Computed values

crystal & case & functional & remark & log10 of the rate in s⁻¹ per unoccupied site for gas-phase reactant at 1 Torr crossing the barrier at 400 °C & log10 of the rate in s⁻¹ per unoccupied site for gas-phase reactant at 1 Torr crossing the barrier at 600 °C & log10 of the rate in s⁻¹ per unoccupied site for gas-phase reactant at 1 Torr crossing the barrier at 800 °C & log10 of the rate in s⁻¹ per unoccupied site for gas-phase reactant at 1 Torr crossing the barrier at 1000 °C & log10 k$_{ads}$→TS (k in s⁻¹) at 400 °C & log10 k$_{ads}$→TS (k in s⁻¹) at 600 °C \\
\hline
hydrogen-passivated silicon (110) surface outside the reaction site & reaction SiHCl3(g) → SiCl3* + H* (dissociative adsorption) at two top atoms that surface each other across a trough (bare Si and bare Si), A = 1.25 nm² per surface cell & transition-state theory on r2SCAN+rVV10 & this method missed its lab check on barriers & 2.3 & 2.3 & 2.4 & 2.4 & 11.1 & 11.5 \\